Task: estimate the r²SCAN+D3(BJ) result for a neutral Te vacancy (site 4 of 8) in Hg5Zn3Te8 (space group P1) (32-atom cell, from the pure elements).
Answer: defect formation enthalpy ΔH<sub>f</sub> 1.51 eV

Q: What does PET-MAD-S 1.6 (machine-learned potential) give for a neutral hafnium antisite on the titanium site (site 2 of 3) in HfTi<sub>5</sub>N<sub>6</sub> (space group #123) (supercell size: 48 atoms, reference: pure elements)?
A: The defect formation enthalpy ΔH<sub>f</sub> is 0.25 eV.

Q: What does r²SCAN+D3(BJ) give for a neutral Ti vacancy (site 2 of 2) in Ti2Mo2SSe7 (space group P3m1) (36-atom cell, from the pure elements) (remark: doubtful: the cells may differ in a second way, such as a distortion that only some of them made, so their differences needn't come from the stated change)?
A: The defect formation enthalpy ΔH<sub>f</sub> is 5.02 eV.

Task: estimate the r²SCAN+SOC result for a neutral vacant lanthanum site in CaLaPt<sub>4</sub>Sn<sub>2</sub> (space group #187) (supercell size: 32 atoms, reference: pure elements) (remark: doubtful: it includes the strain energy of another functional's geometry).
Answer: defect formation enthalpy ΔH<sub>f</sub> 4.48 eV

Q: What does HSE06 give for a neutral silicon antisite on the tellurium site in a sheet of Si<sub>2</sub>Te (Si-rich environment, 24 atoms per supercell) (remark: doubtful: it includes the strain energy of another functional's geometry)?
A: The defect formation enthalpy ΔH<sub>f</sub> is 1.42 eV.

Task: estimate the HSE06 result for the neutral selenium self-interstitial in Cd<sub>3</sub>Se<sub>2</sub>Te (space group #119) (supercell size: 30 atoms, reference: pure elements).
Answer: defect formation enthalpy ΔH<sub>f</sub> 1.24 eV

Task: estimate the LDA result for a neutral vacant molybdenum site (next to 3 S and 3 Se) in Mo<sub>2</sub>SSe<sub>2</sub>Te (space group #156) (supercell size: 24 atoms, reference: pure elements) (remark: doubtful: it includes the strain energy of another functional's geometry).
Answer: defect formation enthalpy ΔH<sub>f</sub> 5.81 eV

Q: What does optB88-vdW give for a neutral Si vacancy (site 7 of 8) in GeSi4C2 (space group Cm) (42-atom cell, from the pure elements) (remark: doubtful: it includes the strain energy of another functional's geometry)?
A: The defect formation enthalpy ΔH<sub>f</sub> is 1.28 eV.

Task: estimate the SG4 result for a neutral gallium antisite on the hafnium site in Hf<sub>3</sub>Zr<sub>7</sub>Ga<sub>3</sub>Sb<sub>3</sub> (space group #189) (supercell size: 32 atoms, reference: pure elements) (remark: doubtful: it includes the strain energy of another functional's geometry).
Answer: defect formation enthalpy ΔH<sub>f</sub> 1.58 eV

Q: What does LDA give for a neutral Co vacancy (site 1 of 2) in Mn4RhCo3 (space group I4/mmm) (32-atom cell, from the pure elements)?
A: The defect formation enthalpy ΔH<sub>f</sub> is 2.11 eV.

Task: estimate the PBEsol result for a neutral Pd vacancy (next to 1 Co and 11 Pd) in CoPd8 (space group I4/mmm) (27-atom cell, Pd-rich).
Answer: defect formation enthalpy ΔH<sub>f</sub> 1.60 eV

Q: What does HSE06 give for a neutral H interstitial in tetragonal GeS2 (space group I-42d) (30-atom cell, Ge-rich) (remark: doubtful: it includes the strain energy of another functional's geometry)?
A: The defect formation enthalpy ΔH<sub>f</sub> is 1.61 eV.

Q: What does PET-OMat-S (machine-learned potential) give for a neutral Cd vacancy (site 3 of 5) in PbCd5S6 (space group Pm) (24-atom cell, from the pure elements)?
A: The defect formation enthalpy ΔH<sub>f</sub> is 3.04 eV.

Q: What does SOGGA give for a neutral Ti vacancy (6-fold site) in Ti3ZnC2 (space group P63/mmc) (48-atom cell, from the pure elements) (remark: doubtful: it includes the strain energy of another functional's geometry)?
A: The defect formation enthalpy ΔH<sub>f</sub> is 8.10 eV.

Q: What does r²SCAN give for a neutral vacant sulfur site (4-fold site) in Zr<sub>5</sub>S<sub>8</sub> (space group #166) (Zr-rich environment, 26 atoms per supercell)?
A: The defect formation enthalpy ΔH<sub>f</sub> is 1.03 eV.

Task: estimate the r²SCAN+D3(BJ) result for a neutral O interstitial in K3TiNb2O9 (space group P-3m1) (30-atom cell, from the pure elements).
Answer: defect formation enthalpy ΔH<sub>f</sub> 0.67 eV

Task: estimate the PBEsol result for a neutral S vacancy (site 2 of 2) in Cd5ZnS2Te4 (space group Pm) (24-atom cell, from the pure elements).
Answer: defect formation enthalpy ΔH<sub>f</sub> 2.65 eV

Task: estimate the r²SCAN+D3(BJ)-ATM result for a neutral vacant scandium site (12-fold site) in Sc<sub>6</sub>RuP<sub>2</sub> (space group #157) (supercell size: 27 atoms, reference: pure elements).
Answer: defect formation enthalpy ΔH<sub>f</sub> 1.57 eV

Q: What does r²SCAN+SOC give for a neutral C interstitial in Ag7Sn (space group Fm-3m) (32-atom cell, Ag-rich) (remark: doubtful: it includes the strain energy of another functional's geometry)?
A: The defect formation enthalpy ΔH<sub>f</sub> is 3.88 eV.

Q: What does PBEsol give for the neutral rubidium self-interstitial in glaserite-type Rb<sub>3</sub>NaRu<sub>2</sub>O<sub>8</sub> (supercell size: 28 atoms, reference: pure elements)?
A: The defect formation enthalpy ΔH<sub>f</sub> is 1.73 eV.

Q: What does LDA give for a neutral Al interstitial in La2AlSi (space group Amm2) (48-atom cell, from the pure elements) (remark: doubtful: it includes the strain energy of another functional's geometry)?
A: The defect formation enthalpy ΔH<sub>f</sub> is 1.51 eV.

Q: What does PET-OMat-S (machine-learned potential) give for a neutral vacant iridium site (site 3 of 3) in TiIr<sub>5</sub> (space group #65) (Ir-rich environment, 36 atoms per supercell)?
A: The defect formation enthalpy ΔH<sub>f</sub> is 2.34 eV.

Task: estimate the r²SCAN result for a neutral vacant zinc site (site 2 of 4) in MgZn<sub>2</sub>S<sub>2</sub>Se (space group #156) (supercell size: 48 atoms, reference: pure elements).
Answer: defect formation enthalpy ΔH<sub>f</sub> 4.48 eV

Q: What does HSE06 give for a neutral silver antisite on the zinc site in Pd<sub>3</sub>AgZn (space group #12) (supercell size: 30 atoms, reference: pure elements) (remark: doubtful: it includes the strain energy of another functional's geometry)?
A: The defect formation enthalpy ΔH<sub>f</sub> is 1.67 eV.